First-principles data

Within r2SCAN molecular dynamics, the recoil ejection of NH3 from the surface of aminated monoclinic HfO2(001), with 3.8 bridging NH2 and 3.8 bridging OH per nm², then modified (added HF: 5.7 per nm²) (0.6074 eV recoil of NH3 as a whole along the outward surface normal, no covalent bonds to the surface, N 0.73 Å below the highest atom, 1.06 nm² cell, 0 K, single trajectory) is found to have a peak restoring force F_max on NH3 of 0.39 eV/Å, a Δz of NH3 at F_max of 0.59 angstrom, an ejection angle from the surface normal as the NH3 clears the surface of 14 °, a translational kinetic energy of NH3 parallel to the surface at the moment of escape of 0.01 eV, an internal kinetic energy of NH3 at the moment of escape of 0.01 eV and a slab KE as the NH3 fragment clears the surface of 0.02 eV.